Task: estimate the PBEsol against the same mixture relaxed again result for CaO4SrTi (P4/nmm, no. 129) (compare: mixture).
Answer: energy above the competing phase assemblage at the GGA-PBEsol level 42 meV per atom

Q: What does PBEsol against the same mixture relaxed again give for B2Co2LaNi6Y (P6/mmm, no. 191) (compare: mixture)?
A: The energy above the competing phase assemblage at the GGA-PBEsol level is 28 meV per atom.

Task: estimate the PBEsol against the same mixture relaxed again result for NbCoB (P-62m) (compare: mixture).
Answer: energy above the competing phase assemblage at the GGA-PBEsol level -46 meV per atom

Task: estimate the PBEsol against the same mixture result for ScNi4Be8 (I4/mmm) (compare: mixture).
Answer: energy above the competing phase assemblage at the GGA-PBEsol level 38 meV per atom

Task: estimate the PBEsol against the same mixture relaxed again result for rocksalt niobium(IV) carbide (Fm-3m, no. 225) (compare: mixture).
Answer: energy above the competing phase assemblage at the GGA-PBEsol level 12 meV per atom

Task: estimate the PBEsol against the same mixture relaxed again result for Ca2YSe (P4/nmm) (compare: mixture).
Answer: energy above the competing phase assemblage at the GGA-PBEsol level 109 meV per atom

Q: What does PBEsol against the same mixture relaxed again give for calcite-type aluminum orthoborate (R-3c, no. 167) (compare: mixture)?
A: The energy above the competing phase assemblage at the GGA-PBEsol level is 4 meV per atom.

Task: estimate the PBEsol against the same mixture relaxed again result for Co8Ir8Sc6Si7 (Fm-3m, no. 225) (compare: mixture).
Answer: energy above the competing phase assemblage at the GGA-PBEsol level 20 meV per atom

Q: What does PBEsol against the same mixture relaxed again give for NdTm4OsTe4 (Cm) (compare: mixture)?
A: The energy above the competing phase assemblage at the GGA-PBEsol level is 91 meV per atom.

Q: What does PBEsol against the same mixture relaxed again give for LuN3Re (Pnma, no. 62) (compare: mixture)?
A: The energy above the competing phase assemblage at the GGA-PBEsol level is -5 meV per atom.

Task: estimate the PBEsol against the same mixture relaxed again result for HfSe4Zr2 (Pnnm, no. 58) (compare: mixture).
Answer: energy above the competing phase assemblage at the GGA-PBEsol level 42 meV per atom

Task: estimate the PBEsol against the same mixture relaxed again result for Ir3Ni2Th (P6/mmm, no. 191) (compare: mixture).
Answer: energy above the competing phase assemblage at the GGA-PBEsol level -25 meV per atom

Task: estimate the PBEsol against the same mixture relaxed again result for AlC4NSi4 (P3m1, no. 156) (compare: mixture).
Answer: energy above the competing phase assemblage at the GGA-PBEsol level 23 meV per atom

Q: What does PBEsol against the same mixture relaxed again give for N4Ti4V (I4/m, no. 87) (compare: mixture)?
A: The energy above the competing phase assemblage at the GGA-PBEsol level is 30 meV per atom.

Q: What does PBEsol against the same mixture relaxed again give for BiSeY2 (P6_3/mmc, no. 194) (compare: mixture)?
A: The energy above the competing phase assemblage at the GGA-PBEsol level is 29 meV per atom.

Q: What does PBEsol against the same mixture give for Dy2Ge2Sc (P4/mbm, no. 127) (compare: mixture)?
A: The energy above the competing phase assemblage at the GGA-PBEsol level is 3 meV per atom.